Computed values

amorphous SiO2 with 4.1 OH per nm², reaction OH* + HexSH → C6H13S* + H2O (HexSH = hexanethiol), 1.45 nm² cell, gas at 10 Pa by transition-state theory on optB88-vdW//r2SCAN+rVV10 (remark: not checked against measurements; one patch of a glass that a learned potential made; the slab has a lower form) → activation energy from the local Arrhenius slope for gaseous product desorption at 250 °C 0.27 eV, log10 of the rate coefficient for desorption of the gaseous product in s⁻¹ at 250 °C 11.7